- gaseous Al(vinyl)Cl, name: chloro(vinyl)aluminium: binary-encounter-Bethe (BEB) theory on G0W0 levels//ωB97X-D3(BJ) (remark: not checked against measurements) total electron impact ionisation cross-section at 70 eV 12.0 Å², total electron impact ionisation cross-section at 100 eV 11.3 Å², total electron impact ionisation cross-section at 200 eV 8.58 Å², total electron impact ionisation cross-section at 500 eV 4.85 Å², total electron impact ionisation cross-section at 1000 eV 2.89 Å²
- bare Mo(110), ordered monolayer of the phosphonic acid C6H2F5O3P (R-PO(OH)2 → RPO3H* + ½ H2, R = pentafluorophenyl): optB88-vdW on rev-vdW-DF2 geometries (remark: this kind of calculation missed its lab check) optimal packing density among 2.86, 3.58 and 4.09 (lowest energy per molecule) 4.09 molecules/nm²
- N monovacancy near the interface of h-BN-capped monolayer WSe2, 5.1 Å into the h-BN from interface 1, at a site bonded to 3 B: TASK (remark: one site in one model; one charge is only metastable; includes a wider rearrangement of the stack; the same calculation in HSE06 missed its lab check) ε(+1/0) − E_VBM (monolayer WSe2) 1.72 eV
- elementary step cyclo[C(CHCH3)CHCHCHCH]* → cyclo[C(CHCH2)CHCHCHCH]* + H* on NiSi(010) with mixed Ni/Si termination (lattice setting b < a < c): optB88-vdW//rev-vdW-DF2 (remark: not checked against measurements) reaction energy for separately adsorbed reactants and products 0.00 eV
- triniobium aluminide in Pm-3n, freestanding [110]-oriented nanowire, 0.46 nm in diameter,, 7 atoms per unit cell, composition Al2Nb5: r2SCAN meta-GGA (remark: this method missed its lab check on elements' work functions; magnetic here, unlike the bulk, perhaps spuriously; counted from a Fermi level inside its gap) work function Φ 3.81 eV
- NH2/NH-terminated β-Si3N4(0001) (6.0 NH2 nm⁻², 6.0 NH nm⁻²), those unreacted N-H bonds that were held in place (15 per cell) around the step Ru(dmbd)(CO)3 → Ru(dmbd)(CO)2* + CO (dmbd = 2,3-dimethylbutadiene), 1.5 nm² supercell: finite-field PBEsol (remark: not checked against measurements; the product may have lower forms; each bond is taken as a local mode) combined infrared band strength of their stretches following the step, for polarisation normal to the surface 143 km/mol
- N(CH3)2* dissociation into CH3NCH2* and H* on Si-terminated Mo3Si(110) with 8.9 preadsorbed C atoms per nm², 1.35 nm² surface supercell: RPBE//rev-vdW-DF2 (remark: the barrier may be too high, as the path starts above the reactants' lowest state; the surface itself rearranges; the layer rearranges into a higher form than its reference, and a lower one may exist; may include a further rebuilding of the surface) coverage-induced shift of the transition-state energy from its clean-surface value, both relative to the gas phase -0.07 eV
- wurtzite aluminum nitride, defect pair of O incorporated on the N sublattice and Si incorporated on the Al sublattice (O(N)–Si(Al)), net charge -1, electron spin 1/2, roughly Cs local symmetry: HSE06 hybrid DFT N↑ − N↓ summed over all Al atoms 0.42 electrons, N↑ − N↓ summed over all N atoms 0.30 electrons, N↑ − N↓ summed over all O atoms 0.02 electrons, N↑ − N↓ summed over all Si atoms 0.26 electrons